First-principles data

In3Se2 (100) [Fdd2, #43], 9.1 Å film
functional: DFT-r2SCAN
density of states within about 0.2 eV of the Fermi level: 0.351 states/eV per atom

Ti2WCo [Cmmm, #65]
functional: EAM (force field)
volume: 15.7 Å³ per atom

V2NiCu [P4/mmm], (110) surface, 3.5 Å film
functional: DFT-HSE06
density of states within about 0.2 eV of the Fermi level: 0.789 states/eV per atom

Ta3Nb3W2C4 [P3m1, #156], neutral tantalum-site vacancy (VTa) (site 2 of 3), 48-atom cell
functional: DFT-PBEsol
density of states within about 0.4 eV of the Fermi level: 0.441 states/eV per atom

CaLaAgSi3 [Fmmm, #69], germanium substitutional on silicon (GeSi) (site 1 of 2), 1 in 12
functional: PET-OMat-S (machine-learned potential)
substitution energy: -0.01 eV

BiGaSnTe [R3m, #160]
functional: rVV10
bulk modulus: 26 GPa

Zn2Ta3NbN8 [R-3m, #166]
functional: DFT-HSE06
remark: doubtful: it includes the strain energy of another functional's geometry
energy of mixing from ZnTa2N4 and ZnNb2N4 in the Fd-3m structure: -0.561 meV/atom

TiAg4 (100) [I4/m, #87], 12.8 Å film
functional: EAM (force field)
surface energy: 1.23 J/m²